First-principles data

amorphous SiO2 with 4.1 OH groups per square nanometer, reaction O-SiH2I* + H2O → O-SiH2(OH)* + HI (co-reactant's ligand exchange; following O-H* + SiH2I2 → O-SiH2I* + HI; the grafted Si is bonded to one O of the surface), surface supercell of 1.45 nm² by transition-state theory on r2SCAN+rVV10 (remark: this method missed its lab check on barriers; one patch of a glass that a learned potential made) → log10 of the rate constant of crossing the barrier in s⁻¹ (from the adsorbed state, 300 °C) 5.9, log10 of the rate constant of crossing the barrier in s⁻¹ (from the adsorbed state, 400 °C) 6.6
bare Ru(0001), bis(cyclopentadienyl)ruthenium adsorbed on a full inhibitor layer of (dimethylamino)trimethylsilane (bound by SiMe3(NMe2) → SiC5H14N* + ½ H2; 1.9 per nm²), less one molecule per cell,, 1.57 nm² cell, gas at 10 Pa by transition-state theory on r2SCAN+rVV10 (remark: not checked against measurements; with estimated vibrations) → log10 of the equilibrium fractional coverage by the intact molecule, ignoring reactions (250 °C) -2.3